First-principles data

1. Al(NMe2)3 adsorbed on α-cristobalite SiO2(101) with 4.9 single silanols per nm², coverage 0.61 per nm², intact: r2SCAN+rVV10 (remark: at best metastable, as a reacted form is lower in r2SCAN+rVV10) adsorbate net charge from Bader analysis 0.21 e, vacuum level shift upon adsorption -0.41 eV
2. BO adsorbed on Mo(321): rev-vdW-DF2 q_ads (Bader) -1.02 e, adsorption-induced work function change at a coverage of one adsorbate per 1.11 nm² 0.15 eV, maximum harmonic vibrational wavenumber of the adsorbate 1056 cm-1
3. W(NtBu)2(NMe2)2 adsorbed on bare Ru(0001), coverage 0.63 per nm², intact: r2SCAN+rVV10 (remark: partly dissociated, with a bond stretched by over 18%; at best metastable, as a reacted form is lower in r2SCAN+rVV10) adsorbate net charge from Bader analysis -0.57 e, change in work function on adsorption (ΔΦ) -1.67 eV
4. CNMe adsorbed on hydroxylated α-Al2O3(0001), with 15.3 bridging OH per nm², coverage 0.73 per nm², intact: r2SCAN+rVV10 adsorbate net charge from Bader analysis 0.01 e, vacuum level shift upon adsorption -0.03 eV